{"compound": "Sc2Mn2Si2C", "space_group": "C2/m, #12", "method": "DFT-r2SCAN", "C11 [GPa]": 270, "C12 [GPa]": 99.0, "C13 [GPa]": 60.5, "C22 [GPa]": 204, "C23 [GPa]": 106, "C33 [GPa]": 237}
{"compound": "CH4NaO7P2Sm", "space_group": "P21/c", "method": "r2SCAN+rVV10", "C46 [GPa]": 0.4}
{"compound": "Y4IrTe3", "space_group": "Cmmm", "method": "r2SCAN+rVV10", "C11 [GPa]": 96.9, "C12 [GPa]": 36.7, "C13 [GPa]": 59.6, "C22 [GPa]": 120, "C23 [GPa]": 27.1, "C33 [GPa]": 112}
{"compound": "beta-NiB4O7", "method": "r2SCAN+U", "C11 [GPa]": 486, "C12 [GPa]": 158, "C13 [GPa]": 150, "C22 [GPa]": 348, "C23 [GPa]": 111, "C33 [GPa]": 488}
{"compound": "Ta6VMo5", "space_group": "Immm, #71", "method": "DFT-r2SCAN", "C44 [GPa]": 75.2, "C55 [GPa]": 115, "C66 [GPa]": 68.5}
{"compound": "ZnInGaO4", "space_group": "Cmcm", "method": "DFT-r2SCAN", "C11 [GPa]": 251, "C12 [GPa]": 89.5, "C13 [GPa]": 75.7, "C22 [GPa]": 313, "C23 [GPa]": 170, "C33 [GPa]": 328}
{"compound": "Sr2BN2I", "space_group": "P21/m", "method": "DFT-r2SCAN", "C44 [GPa]": 11.1, "C55 [GPa]": 16.0, "C66 [GPa]": 16.4, "C15 [GPa]": 4.6, "C25 [GPa]": 4.4, "C35 [GPa]": 3.0}
{"compound": "Ba8InSn2", "space_group": "C2/m, #12", "method": "DFT-r2SCAN", "C46 [GPa]": -1.7}
{"compound": "P3N3Cl3F3", "space_group": "Cmc21, #36", "method": "r2SCAN+rVV10", "C44 [GPa]": 4.1, "C55 [GPa]": 7.8, "C66 [GPa]": 10.6}
{"compound": "WAlSi", "space_group": "Fdd2, #43", "method": "DFT-r2SCAN", "C44 [GPa]": 73.4, "C55 [GPa]": 139, "C66 [GPa]": 96.3}
{"compound": "Sc3SiS2", "space_group": "Immm", "method": "DFT-r2SCAN", "C44 [GPa]": 53.7, "C55 [GPa]": 89.5, "C66 [GPa]": 54.5}
{"compound": "(C2H6OS)(CH2Cl2)", "space_group": "P-1, #2", "method": "r2SCAN+rVV10", "C11 [GPa]": 17.2, "C12 [GPa]": 6.8, "C13 [GPa]": 7.6, "C22 [GPa]": 20.7, "C23 [GPa]": 3.7, "C33 [GPa]": 19.6}
{"compound": "CuZnCoF6", "space_group": "C2/c, #15", "method": "r2SCAN+U", "C46 [GPa]": 0.9}
{"compound": "Zr3Fe2", "space_group": "P4/mmm, #123", "method": "DFT-r2SCAN", "C11 [GPa]": 210, "C12 [GPa]": 62.8, "C13 [GPa]": 67.0, "C33 [GPa]": 177, "C44 [GPa]": 29.3, "C66 [GPa]": 35.2}
{"compound": "MgAg4In", "space_group": "C2/m, #12", "method": "DFT-r2SCAN", "C46 [GPa]": -9.7}
{"compound": "Cu3MgV4O14", "space_group": "P1", "method": "DFT-r2SCAN", "C11 [GPa]": 102, "C12 [GPa]": 62.5, "C13 [GPa]": 68.3, "C22 [GPa]": 103, "C23 [GPa]": 72.0, "C33 [GPa]": 162}